LC-ωPBE-D3(BJ)/SMD//B3LYP-D4 predicts that aqueous-phase acidic Si–F hydrolysis with H3O⁺ in a Si(SiH3)3–F cluster representing silicon after halogen etching (1 further explicit water, etchant at 1 mol/L, direct path with no adduct) (remark: this method missed its lab check; with so few waters the separated reactants lie too high, so the etchant seems too reactive) has a Gibbs energy change ΔG for forming the prereaction complex from the separated reactants at 25 °C of 34.0 kJ/mol and a Gibbs free energy of the product complex relative to the separated reactants at 25 °C of 74.5 kJ/mol.

PBE0-D3(BJ)/SMD//B3LYP-D4 predicts that the aqueous oxidation of the Si-C bond of Si(OH)3-CH2SiH3 (a cluster model of SiC or SiCO) by peracetic acid (microsolvated by 3 additional H2O, c(etchant) = 1 mol/L, oxidation in multiple steps) (remark: this method missed its lab check) has a Gibbs energy change ΔG for forming the prereaction complex from the separated reactants at 25 °C of 12.0 kJ/mol, a ΔG at 25 °C from the separated reactants to the first transition state (Si–O bond formation with hydrogen transfer) of 96.3 kJ/mol, a G_rel of the intermediate (adduct, 25 °C, separated reactants as reference) of 57.0 kJ/mol, a Gibbs energy of the second transition state relative to the separated reactants (C-O forms, Si-C breaks, O-O breaks and 3 H transfers, 25 °C) of 134.0 kJ/mol and a Gibbs free energy of the product complex relative to the separated reactants at 25 °C of -298.2 kJ/mol.

LC-ωPBE-D3(BJ)/SMD//B3LYP-D4 predicts that the aqueous cleavage of the Si-O bond of Si(CH3)-O at a corner of the cage Si4O6, whose other corners bear H (a cluster model of a low-k organosilicate) by water (helped by H3PO4) (direct reaction in 1 M etchant without forming an adduct, 3 extra explicit solvent waters) (remark: this method missed its lab check) has a Gibbs energy change ΔG for forming the prereaction complex from the separated reactants at 25 °C of 22.1 kJ/mol, an activation free energy with respect to the isolated reactants at 25 °C (Si–O scission with new Si–O bond formation and 4 H transfers) of 72.3 kJ/mol and a Gibbs free energy of the product complex relative to the separated reactants at 25 °C of -37.8 kJ/mol.

ωB97M-V/C-PCM//B3LYP-D4 gives H2O2-induced Ti–N bond breaking without O–O dissociation at an oxidized titanium nitride surface in water (cluster model: Ti(OH)3-NHTi(OH)3) (3 additional explicit water molecules, 1 M etchant, pathway in which the metal first binds the incoming group) (remark: this method missed its lab check; includes the metal's uptake of water; the metal may hold too few waters; forms with a further bridge, which can be much lower, were left out) a Gibbs energy change ΔG for forming the prereaction complex from the separated reactants at 25 °C of -13.4 kJ/mol, a ΔG‡(TS1) vs. separated reactants (Ti–O formation, 25 °C) of -7.3 kJ/mol, a G(first intermediate) − G(separated reactants) at 25 °C (intermediate with the bond intact and a new non-water group on the metal) of -30.8 kJ/mol, a G(TS2) − G(separated reactants) for H transfer at 25 °C of 25.9 kJ/mol, a free energy of intermediate 2, with the bond unbroken and a new non-aqua ligand on the metal centre, relative to the isolated reactants at 25 °C of -18.7 kJ/mol and a G_rel of intermediate 3 (bond intact, new non-H2O ligand on metal, zero at separated reactants, 25 °C) of -73.0 kJ/mol.

LC-ωPBE-D3(BJ)/SMD//B3LYP-D4 predicts that the aqueous cleavage of the Si-O bond of Si(OSiH3)(OH)2-OSiH3 (a cluster model of SiO2) by HF (3 further explicit waters, etchant at 1 mol/L, associative path) (remark: this method missed its lab check) has a Gibbs energy change ΔG for forming the prereaction complex from the separated reactants at 25 °C of 17.9 kJ/mol, a Gibbs free energy of the first transition state (Si-F bond formation and 2 H transfers) relative to the separated reactants at 25 °C of 57.2 kJ/mol, a ΔG for forming the first intermediate, an adduct, from the separate reactants at 25 °C of 47.1 kJ/mol, a relative free energy at 25 °C of the adduct formed as the second intermediate, with the sum of the isolated reactants set to zero of 43.8 kJ/mol, a Gibbs free energy change from the isolated reactants to transition state 3 (silicon–oxygen bond scission) at 25 °C of 50.7 kJ/mol and a Gibbs free energy of the product complex relative to the separated reactants at 25 °C of 16.8 kJ/mol.

r2SCAN-D4/SMD//B3LYP-D4 predicts that aqueous-phase Si–N bond scission by F⁻/NH4⁺ in the SiN_x model cluster Si(NH2)3-NH2 (associative route in 1 M pre-associated etchant with 3 extra explicit solvent waters) (remark: this method missed its lab check) has a Gibbs energy change ΔG for forming the prereaction complex from the separated reactants at 25 °C of 10.1 kJ/mol, a ΔG‡(TS1) vs. separated reactants (Si–F formation, 25 °C) of 37.0 kJ/mol, a ΔG for forming the first intermediate, an adduct, from the separate reactants at 25 °C of -17.6 kJ/mol, a relative free energy at 25 °C of the adduct formed as the second intermediate, with the sum of the isolated reactants set to zero of -16.6 kJ/mol, a ΔG‡(TS2) with respect to the separated reactants for Si–N bond scission at 25 °C of -0.4 kJ/mol and a Gibbs free energy of the product complex relative to the separated reactants at 25 °C of -59.8 kJ/mol.

ωB97M-V/C-PCM//B3LYP-D4 gives cleavage of the Si–O bond by the oxygen atom of NH2OH in a Si(OSiH3)F2-OSiH3 cluster representing SiO2 in water (microsolvated by 3 extra waters, 1 mol/L etchant, associative route) (remark: this method missed its lab check) a Gibbs energy change ΔG for forming the prereaction complex from the separated reactants at 25 °C of 30.0 kJ/mol, a ΔG‡(TS1) vs. separated reactants (Si–O formation, 25 °C) of 50.3 kJ/mol, a ΔG for forming the first intermediate, an adduct, from the separate reactants at 25 °C of 8.6 kJ/mol, a relative free energy of TS2 at 25 °C (Si-O bond formation, separated reactants taken as zero) of 31.3 kJ/mol, a relative free energy at 25 °C of the adduct formed as the second intermediate, with the sum of the isolated reactants set to zero of 26.9 kJ/mol and a ΔG(separated reactants → TS3) at 25 °C with 3 H transfers in TS3 of 63.0 kJ/mol.

PBE0-D3(BJ)/SMD//B3LYP-D4 predicts that the aqueous cleavage of the Si-N bond of Si(NH2)2F-NHSiH3 (a cluster model of silicon nitride) by HO2⁻ (keeping its O-O bond) (microsolvated by 3 extra waters, 1 mol/L etchant, associative route) (remark: this method missed its lab check) has a Gibbs energy change ΔG for forming the prereaction complex from the separated reactants at 25 °C of 9.7 kJ/mol, a ΔG‡(TS1) vs. separated reactants (Si–O formation, 25 °C) of 30.4 kJ/mol, a ΔG for forming the first intermediate, an adduct, from the separate reactants at 25 °C of -3.9 kJ/mol, a relative free energy at 25 °C of the adduct formed as the second intermediate, with the sum of the isolated reactants set to zero of 25.6 kJ/mol, a Gibbs free energy change from the isolated reactants to transition state 3 (silicon–nitrogen bond scission) at 25 °C of 37.0 kJ/mol and a Gibbs free energy of the product complex relative to the separated reactants at 25 °C of -21.7 kJ/mol.

DLPNO-CCSD(T)/CBS//B3LYP-D4 plus ωB97M-V/SMD solvation predicts that the aqueous oxidation of the Si-H bond of Si(SiH3)(PH2)(OH)-H (a cluster model of silicon with phosphorus) by HO2⁻ (microsolvated by 3 additional H2O, c(etchant) = 1 mol/L, oxidation in multiple steps) (remark: this method missed its lab check) has a Gibbs energy change ΔG for forming the prereaction complex from the separated reactants at 25 °C of -10.7 kJ/mol, a ΔG‡(TS1) vs. separated reactants (Si–O formation, 25 °C) of 17.7 kJ/mol, a G_rel of the intermediate (adduct, 25 °C, separated reactants as reference) of -4.9 kJ/mol, a relative Gibbs energy of TS2 at 25 °C (forming H-O, breaking Si-H and O-O, transferring H, separated reactants = 0) of 35.4 kJ/mol and a Gibbs free energy of the product complex relative to the separated reactants at 25 °C of -467.9 kJ/mol.

ωB97M-V/SMD//B3LYP-D4 gives Si–O bond scission in aqueous SiF3-OSiH3, a molecular model of SiO2, by H2O with the aid of HF (microsolvated by 3 extra waters, 1 mol/L etchant, associative route) (remark: this method missed its lab check) a Gibbs energy change ΔG for forming the prereaction complex from the separated reactants at 25 °C of 26.0 kJ/mol, a ΔG‡(TS1) vs. separated reactants (Si–O formation, 25 °C) of 37.4 kJ/mol, a ΔG for forming the first intermediate, an adduct, from the separate reactants at 25 °C of 15.6 kJ/mol, a G_rel of the 2nd TS (2 H transfers, T = 25 °C, zero at isolated reactants) of 26.3 kJ/mol, a relative free energy at 25 °C of the adduct formed as the second intermediate, with the sum of the isolated reactants set to zero of 16.6 kJ/mol and a Gibbs free energy of the third intermediate (adduct) relative to the separated reactants at 25 °C of 35.8 kJ/mol.

LC-ωPBE-D3(BJ)/SMD//B3LYP-D4 predicts that the aqueous cleavage of the Si-H bond of SiF3-H by water (3 further explicit waters, in pure water, associative path) (remark: this method missed its lab check) has a Gibbs energy change ΔG for forming the prereaction complex from the separated reactants at 25 °C of 24.3 kJ/mol, a ΔG for forming the first intermediate, an adduct, from the separate reactants at 25 °C of 4.0 kJ/mol, a relative free energy at 25 °C of the adduct formed as the second intermediate, with the sum of the isolated reactants set to zero of 8.0 kJ/mol, a Gibbs energy of the third transition state relative to the separated reactants (Si-H breaks and 2 H transfers, 25 °C) of 61.9 kJ/mol and a Gibbs free energy of the product complex relative to the separated reactants at 25 °C of -69.9 kJ/mol.

DLPNO-CCSD(T)/CBS//B3LYP-D4 plus ωB97M-V/SMD solvation gives Si–H bond cleavage by H2O in the SiH(GeH3)2–H cluster model of SiGe in aqueous solution (in neat water with 3 additional explicit waters, direct route without adduct formation) (remark: this method missed its lab check) a Gibbs energy change ΔG for forming the prereaction complex from the separated reactants at 25 °C of 22.9 kJ/mol, a ΔG‡ vs. separated reactants (Si–O formation, Si–H cleavage, 4 H transfers, 25 °C) of 148.3 kJ/mol and a Gibbs free energy of the product complex relative to the separated reactants at 25 °C of -27.6 kJ/mol.

PBE0-D3(BJ)/SMD//B3LYP-D4 gives the cleavage of the Si–Br bond in Si(SiH3)3–Br (a cluster model of halogen-etched silicon) by HF in aqueous solution (microsolvated by 2 extra waters, 1 mol/L etchant, associative route) (remark: this method missed its lab check) a Gibbs energy change ΔG for forming the prereaction complex from the separated reactants at 25 °C of 31.3 kJ/mol, a ΔG at 25 °C from the separated reactants to the first transition state (Si–F bond formation with hydrogen transfer) of 37.0 kJ/mol, a G_rel of the intermediate (adduct, 25 °C, separated reactants as reference) of 21.7 kJ/mol, a Gibbs free energy ΔG at 25 °C of the second transition state, in which the Si–Br bond breaks and H is transferred, referenced to infinitely separated reactants of 54.9 kJ/mol and a Gibbs free energy of the product complex relative to the separated reactants at 25 °C of 8.2 kJ/mol.

r2SCAN-D4/SMD//B3LYP-D4 gives OH⁻ attack on an In(OH)2(H2O)-PH2 cluster representing InP with In–P bond rupture in aqueous medium (3 additional explicit water molecules, 1 M etchant, hydrolysis) (remark: this method missed its lab check; includes the metal's uptake of water; the metal may hold too few waters) a Gibbs energy change ΔG for forming the prereaction complex from the separated reactants at 25 °C of -42.7 kJ/mol, a free energy of activation for step 1 (In-P bond rupture with In-O bond formation) relative to the separate reactants at 25 °C of 70.7 kJ/mol, a Gibbs energy of the intermediate relative to the separated reactants (with the bond broken and no new group other than water on the metal, 25 °C) of 51.8 kJ/mol, a G(TS2) − G(separated reactants) for H transfer at 25 °C of 48.6 kJ/mol and a Gibbs free energy of the product complex relative to the separated reactants at 25 °C of -4.3 kJ/mol.

PBE0-D3(BJ)/SMD//B3LYP-D4 gives aqueous-phase Si–O bond scission in the SiO2 cluster model Si(OSiH3)3-OH by HF in the presence of HCl (associative route in 1 M pre-associated etchant with 3 extra explicit solvent waters) (remark: this method missed its lab check) a Gibbs energy change ΔG for forming the prereaction complex from the separated reactants at 25 °C of 20.5 kJ/mol, a ΔG at 25 °C from the separated reactants to the first transition state (Si–F bond formation with hydrogen transfer) of 70.0 kJ/mol, a ΔG for forming the first intermediate, an adduct, from the separate reactants at 25 °C of 50.8 kJ/mol, a relative free energy at 25 °C of the adduct formed as the second intermediate, with the sum of the isolated reactants set to zero of 50.0 kJ/mol, a Gibbs free energy of the third intermediate (adduct) relative to the separated reactants at 25 °C of 46.9 kJ/mol and a Gibbs free energy change from the separated reactants to the fourth intermediate (an adduct) at 25 °C of 43.8 kJ/mol.

r2SCAN-D4/SMD//B3LYP-D4 gives the cleavage of the Zn–O bond in the Zn(OH)(H2O)2–OGa(OH)2(H2O) cluster (a model of In, Ga, Zn or Sn oxide, e.g. IGZO or ITO) by aqueous HF2⁻ (3 additional explicit water molecules, 1 M etchant, pathway in which the metal first binds the incoming group) (remark: this method missed its lab check; includes the metal's uptake of water; the metal may hold too few waters; forms with a further bridge, which can be much lower, were left out) a Gibbs energy change ΔG for forming the prereaction complex from the separated reactants at 25 °C of -26.2 kJ/mol, a ΔG‡(TS1) vs. separated reactants (Zn–F formation, 25 °C) of -14.2 kJ/mol, a G(first intermediate) − G(separated reactants) at 25 °C (intermediate with the bond intact and a new non-water group on the metal) of -27.6 kJ/mol, a relative free energy of TS2 at 25 °C (Zn-F bond formation, separated reactants taken as zero) of -14.7 kJ/mol, a free energy of intermediate 2, with the bond unbroken and a new non-aqua ligand on the metal centre, relative to the isolated reactants at 25 °C of -24.3 kJ/mol and a Gibbs free energy change from the isolated reactants to transition state 3 (zinc–oxygen bond scission) at 25 °C of -15.3 kJ/mol.

ωB97M-V/C-PCM//B3LYP-D4 predicts that HF2⁻ attack on a Sc(OH)2(H2O)-OSc(OH)2(H2O) cluster representing Sc2O3 with Sc–O bond rupture in aqueous medium (3 additional explicit water molecules, 1 M etchant, pathway in which the metal first binds the incoming group) (remark: this method missed its lab check; includes the metal's uptake of water; the metal may hold too few waters; forms with a further bridge, which can be much lower, were left out) has a Gibbs energy change ΔG for forming the prereaction complex from the separated reactants at 25 °C of -77.3 kJ/mol, a ΔG‡(TS1) vs. separated reactants (Sc–F formation, 25 °C) of -48.1 kJ/mol, a G(first intermediate) − G(separated reactants) at 25 °C (intermediate with the bond intact and a new non-water group on the metal) of -140.3 kJ/mol, a relative free energy of TS2 at 25 °C (Sc-F bond formation, separated reactants taken as zero) of -104.1 kJ/mol, a free energy of intermediate 2, with the bond unbroken and a new non-aqua ligand on the metal centre, relative to the isolated reactants at 25 °C of -169.8 kJ/mol and a ΔG(separated reactants → TS3) at 25 °C with 2 H transfers in TS3 of -120.1 kJ/mol.

LC-ωPBE-D3(BJ)/SMD//B3LYP-D4 predicts that the aqueous oxidation of the Ge-Si bond of GeH(SiH3)2-SiH3 (a cluster model of SiGe) by HO2⁻ (3 further explicit waters, etchant at 1 mol/L, multistep oxidation) (remark: this method missed its lab check) has a Gibbs energy change ΔG for forming the prereaction complex from the separated reactants at 25 °C of 28.6 kJ/mol, a ΔG‡(TS1) vs. separated reactants (Si–O formation, 25 °C) of 39.6 kJ/mol, a free energy ΔG of the first reaction intermediate (scissile bond intact) relative to the separate reactants at 25 °C of 24.0 kJ/mol, a ΔG(INT2) vs. separated reactants (bond broken, site left vacant, 25 °C) of 30.8 kJ/mol, a Gibbs energy of the third transition state relative to the separated reactants (Ge-O forms and O-O breaks, 25 °C) of 82.3 kJ/mol and a Gibbs free energy of the product complex relative to the separated reactants at 25 °C of -395.2 kJ/mol.

ωB97M-V/SMD//B3LYP-D4 predicts that HF-induced rupture of the Si–Si bond in the model silicon cluster Si(SiH3)(OH)2-SiH3 in water with HCl present (associative route in 1 M pre-associated etchant with 3 extra explicit solvent waters) (remark: this method missed its lab check) has a Gibbs energy change ΔG for forming the prereaction complex from the separated reactants at 25 °C of 19.4 kJ/mol, a ΔG at 25 °C from the separated reactants to the first transition state (Si–F bond formation with hydrogen transfer) of 66.1 kJ/mol, a G_rel of the intermediate (adduct, 25 °C, separated reactants as reference) of 60.9 kJ/mol, a ΔG‡ of TS2 for Si–Si scission with 2 H transfers at 25 °C, measured from the separated reactants of 84.6 kJ/mol and a Gibbs free energy of the product complex relative to the separated reactants at 25 °C of -114.2 kJ/mol.

LC-ωPBE-D3(BJ)/SMD//B3LYP-D4 gives Si nitride Si-N bond cleavage by HF2⁻ (Si(NH2)(OH)2-NH2 cluster, aqueous phase) (microsolvated by 3 extra waters, 1 mol/L etchant, associative route) (remark: this method missed its lab check) a Gibbs energy change ΔG for forming the prereaction complex from the separated reactants at 25 °C of 3.9 kJ/mol, a ΔG‡(TS1) vs. separated reactants (Si–F formation, 25 °C) of 41.3 kJ/mol, a ΔG for forming the first intermediate, an adduct, from the separate reactants at 25 °C of -24.7 kJ/mol, a relative free energy at 25 °C of the adduct formed as the second intermediate, with the sum of the isolated reactants set to zero of -32.7 kJ/mol, a ΔG‡(TS2) with respect to the separated reactants for Si–N bond scission at 25 °C of -10.1 kJ/mol and a Gibbs free energy of the product complex relative to the separated reactants at 25 °C of -54.6 kJ/mol.

LC-ωPBE-D3(BJ)/SMD//B3LYP-D4 predicts that the aqueous cleavage of the Si-O bond of Si(OSiH3)F2-OSiH3 (a cluster model of SiO2) by HF2⁻ (3 further explicit waters, etchant at 1 mol/L, associative path) (remark: this method missed its lab check) has a Gibbs energy change ΔG for forming the prereaction complex from the separated reactants at 25 °C of 30.5 kJ/mol, a ΔG for forming the first intermediate, an adduct, from the separate reactants at 25 °C of 9.1 kJ/mol, a ΔG‡ of TS2 measured from the separated reactants at 25 °C (Si–F formation with 3 H transfers) of 33.8 kJ/mol, a relative free energy at 25 °C of the adduct formed as the second intermediate, with the sum of the isolated reactants set to zero of 4.2 kJ/mol, a Gibbs free energy of the third intermediate (adduct) relative to the separated reactants at 25 °C of 5.1 kJ/mol and a Gibbs free energy change from the isolated reactants to transition state 3 (silicon–oxygen bond scission) at 25 °C of 18.6 kJ/mol.

ωB97M-V/SMD//B3LYP-D4 predicts that the cleavage of the Al–O bond of [Al(OH)3-OSi(OH)3]⁻ (a cluster model for aluminum silicate) by OH⁻ in water (3 additional explicit water molecules, 1 M etchant, hydrolysis) (remark: this method missed its lab check; continuum solvation is poor at so high a charge; includes the metal's uptake of water; the metal may hold too few waters; forms with a further bridge, which can be much lower, were left out) has a Gibbs energy change ΔG for forming the prereaction complex from the separated reactants at 25 °C of -1.7 kJ/mol, a ΔG(separated reactants → TS) at 25 °C for Al–O rupture of 37.3 kJ/mol and a Gibbs free energy of the product complex relative to the separated reactants at 25 °C of 17.2 kJ/mol.

LC-ωPBE-D3(BJ)/SMD//B3LYP-D4 predicts that HBr-mediated In–N bond scission in the InN model cluster InCl2(H2O)-NH2 in water (3 extra explicit H2O, [preassociated etchant] = 1 M, via initial coordination of the entering group to the metal) (remark: this method missed its lab check; includes the metal's uptake of water; the metal may hold too few waters) has a Gibbs energy change ΔG for forming the prereaction complex from the separated reactants at 25 °C of -51.2 kJ/mol, a Gibbs free energy of the intermediate (bond intact, new non-water ligand on the metal) relative to the separated reactants at 25 °C of -58.0 kJ/mol, a ΔG‡(TS2) with respect to the separated reactants for In–N bond scission at 25 °C of -5.7 kJ/mol and a Gibbs free energy of the product complex relative to the separated reactants at 25 °C of -40.7 kJ/mol.

r2SCAN-D4/SMD//B3LYP-D4 gives the aqueous cleavage of the Si-Si bond of SiH(OSiH3)(SiH3)-SiH3 (a cluster model of silicon's native oxide) by water (associative reaction in pure water with 3 more waters included explicitly) (remark: this method missed its lab check) a Gibbs energy change ΔG for forming the prereaction complex from the separated reactants at 25 °C of 24.0 kJ/mol, a ΔG‡(TS1) vs. separated reactants (Si–O formation, 25 °C) of 83.6 kJ/mol, a ΔG for forming the first intermediate, an adduct, from the separate reactants at 25 °C of 77.2 kJ/mol, a relative free energy at 25 °C of the adduct formed as the second intermediate, with the sum of the isolated reactants set to zero of 80.3 kJ/mol, a Gibbs energy of the third transition state relative to the separated reactants (Si-Si breaks and 2 H transfers, 25 °C) of 102.9 kJ/mol and a Gibbs free energy of the product complex relative to the separated reactants at 25 °C of -73.0 kJ/mol.